Simulation summary

When substitutional Pt on the Te site in paratellurite (TeO2) is calculated with HSE (remark: this charge state isn't settled), the shortest Pt–O bond length, q = +4 is 1.89 Å, the off-centre displacement of the Pt atom at charge +4 is 0.82 Å, the shortest Pt–O bond length, q = +3 is 1.89 Å, the off-centre displacement of the Pt atom at charge +3 is 0.86 Å, the shortest Pt–O bond length, q = +1 is 1.78 Å and the off-centre displacement of the Pt atom at charge +1 is 0.36 Å. When an N atom (bonded to 2 C and Si) of intact adsorbed SiH(NMe2)3 on clean (-111)-oriented monoclinic HfO2 surface (θ = 0.76 nm⁻²) is calculated with r2SCAN on r2SCAN+rVV10 geometries, the ground-state q_Bader(N) is -1.51 e, the final-state partial charge on N from Bader analysis, including the charge of the core hole is -1.31 e and the increase in the adsorbate's Bader electron population with the core hole (an overestimate of the charge transfer) is 0.17.